We ran r2SCAN on Al₆Ni₄NbTa (space group I4/mmm, #139) (remark: without LO-TO splitting) and found that its ω_max(Γ) is 368 cm^-1. We ran r2SCAN+SOC on CuRhIr₂ (space group Pmm2, #25) (on the lattice of Ir2RhPt) and found that its DOS near EF (about ±0.2 eV) is 1.088 states/eV per atom and its average Fermi velocity is 3.072 10⁵ m/s. We ran PET-OMAD-S (machine-learned potential) on TiGeO₄ (space group Cmmm, #65) (on the lattice of HfGeO4) (remark: without LO-TO splitting) and found that its ω_max(Γ) is 683 cm^-1. When MgP₂ (space group Pna2₁, #33) is calculated with r2SCAN, the volume per atom is 23.0 Å3/atom. We ran r2SCAN on Ag₃NbMg₂ (space group P4/mmm, #123) (on the lattice of Mg2NbPd3) and found that its DOS near EF (about ±0.2 eV) is 0.403 states/eV per atom, its direction-averaged ωp is 6.330 eV, its unscreened plasma energy in the basal plane is 7.244 eV, its c-axis Drude plasma frequency is 3.907 eV, its direction-averaged resistivity scaling figure of merit (ρ0λ) is 10.34 10⁻¹⁶ Ω m² and its ρλ figure of merit for basal-plane transport is 7.939 10⁻¹⁶ Ω m². We ran r2SCAN on FeCu2Ga4 (space group I4/mmm) and found that its lattice parameter along the a axis is 4.027 Å, its lattice parameter c is 11.96 Å, its ρ_calc is 7.910 g/cm³, its mean nearest-neighbour distance is 2.445 Å, its shortest Ga nearest-neighbour distance is 2.416 Å and its maximum first-shell bond length around gallium is 2.847 Å. When In₂RbCsI₆ (space group Cm, #8) is calculated with PBEsol, the lowest Γ-point phonon frequency excluding acoustic modes (imaginary reported as negative) is 15.13 cm^-1, the average high-frequency dielectric constant is 3.534 and the n∞ (orientational average) is 1.880. When Hg₃K₃Rb₃Te₂Se (space group Imm2, #44) (at 4 GPa) is calculated with HSE06, the theoretical lowest direct bandgap is 2.600 eV. When rock-salt RbCl is calculated with PBEsol, the bulk modulus B0 is 17 GPa. In experiments on it, the bulk modulus is 15.6 GPa (NaCl structure, 298 K, adiabatic). We ran LDA on Ba₂SH₂ (space group P3̄m1, #164) and found that its effective mass of electrons is 0.67 m_e. When BiLi₃Te₄ (space group Cmmm, #65) is calculated with r2SCAN (remark: without LO-TO splitting), the ω_max(Γ) is 257 cm^-1. When In₃BPSb₃ (space group R3m, #160) (on the lattice of In3BAsSb3) is calculated with r2SCAN+SOC, the DOS near EF (about ±0.2 eV) is 0.067 states/eV per atom. We ran SCAN+rVV10 on GaInMn₆C₂ (space group Fm3̄m, #225) (+2% uniaxial strain along [001]) and found that its magnetic moment per atom is 1.97 μB/atom. We ran BEEF-vdW on TiNbMoCu (space group F-43m) and found that its volume per atom is 15.9 Å3/atom. We ran PBEsol on ZnBAlS₄ (space group I4̄, #82) and found that its bulk modulus B0 is 65 GPa. When AlAuS₂ (space group P4₂/m, #84) is calculated with MACE-MPA-0 (machine-learned potential), the volume per atom is 27.9 Å3/atom. When Bi₃Rh₄Mn₄Sb (space group P4̄3m, #215) is calculated with HSE03, the DOS near EF (about ±0.4 eV) is 0.552 states/eV per atom, the spin polarisation of the electronic states near the Fermi level is -5.17 %, the maximum site-projected spin moment is 4.459 μ_B and the alloy formation enthalpy from the F4̄3m parent compounds MnRhSb and MnRhBi is 1.137 meV/atom. We ran PBEsol on ordered Hg₀.₂₅Mg₀.₇₅O (space group P4̄m2, #115) (remark: doubtful) and found that its average high-frequency dielectric constant is 4.579 and its n∞ (orientational average) is 2.140. We ran HSE06 on LiMgLaPd2 (space group I-4m2) (+1.6% uniaxial strain along [100], other dimensions held) and found that its lowest Γ-point phonon frequency excluding acoustic modes (imaginary reported as negative) is 77.37 cm^-1. When AlCd₂LiSe₄ (space group I4̄, #82) (at 4 GPa) is calculated with PBEsol, the lowest Γ-point phonon frequency excluding acoustic modes (imaginary reported as negative) is 38.07 cm^-1, the average high-frequency dielectric constant is 6.230, the n∞ (orientational average) is 2.496 and the birefringence n∥ − n⊥ relative to the optic axis is -0.040. We ran r2SCAN on Cs₂SN₂ (space group R3̄m, #166) (remark: without LO-TO splitting) and found that its ω_max(Γ) is 2330 cm^-1. We ran HSE06 on Y₂OH₄ (space group R3̄m, #166) and found that its lowest Γ-point phonon frequency excluding acoustic modes (imaginary reported as negative) is 116.3 cm^-1. We ran rVV10 on RuHfI₆ (space group P3̄1m, #162) and found that its volume per atom is 35.7 Å3/atom. When NiCuGe₃O₈ (space group Cm, #8) (-0.75% biaxial strain in the (100) plane) is calculated with GW (G0W0 from r2SCAN), the theoretical bandgap is 3.64 eV. When TiTaAl6 (space group C2/m) is calculated with r2SCAN, the lattice parameter along the a axis is 9.375 Å, the cell length b is 3.823 Å, the lattice parameter c is 7.650 Å, the ρ_calc is 5.185 g/cm³, the mean nearest-neighbour distance is 2.699 Å and the conventional unit-cell parameter β is 114.1 deg. We ran HSE06 on Na₂KRbS₂ (space group P4mm, #99) and found that its theoretical bandgap is 3.44 eV. We ran Stillinger-Weber (force field) on ZnCdSeTe (space group Cc, #9) (remark: without LO-TO splitting) and found that its ω_max(Γ) is 309 cm^-1. When Zn₂Cd₂S₃Se (space group Amm2, #38) is calculated with mBEEF, the volume per atom is 23.6 Å3/atom. When TlAgTe (space group Pnma, #62) is calculated with PBEsol, the theoretical bandgap is 0.47 eV. We ran PET-OMat-S (machine-learned potential) on NiTiZr₂Si₄ (space group Pm, #6) (remark: without LO-TO splitting) and found that its ω_max(Γ) is 401 cm^-1. When L12 CrPd3 (space group Pm-3m) (-1.5% uniaxial strain along [001]) is calculated with PBEsol+SOC, the theoretical bandgap is 0.00 eV. When Ni₂V₃ (space group I4/mmm, #139) (+2% uniaxial strain along [001]) is calculated with vdW-DF3-opt1, the DOS near EF (about ±0.2 eV) is 0.905 states/eV per atom, the strain-induced change in total energy is 4.383 meV/atom and the tension-positive uniaxial stress is 6.033 GPa.